[r2SCAN+rVV10] hydroxylated low-quartz SiO2(0001) with 9.7 geminal Si-OH per nm², etch step (*O)2Si(OH)2 + HCl(g) → (*O)2SiCl(OH) + H2O(g) (HCl replacing OH), simulation cell with a 1.44 nm² cross-section parallel to the surface (remark: the saddle may be that of another motion): interatomic Si-Cl distance in the activated complex (bond made by the reaction) = 2.15 Å, interatomic O-H distance in the activated complex (bond made by the reaction) = 0.97 Å, r(Cl-H) at the TS, bond broken = 2.43 Å, r(Si-O) at the TS, bond broken = 2.11 Å, lower bound on the barrier's imaginary frequency along the reaction coordinate at the transition state = 55 cm⁻¹